Simulation summary

formula  space group  system  theory  volume [Å³ per atom]
intermetallic Ru4PtNi  Cmmm  -  PBEsol  13
HfSnO4 (hafnium tin oxide)  Cmmm  +0.5% biaxial strain in the (001) plane  r2SCAN  12
RbIn2BiI6 (rubidium indium bismuth iodide)  R3  -  HISS  49
Hf3S3Se2Te  Cm  -  optB88-vdW  25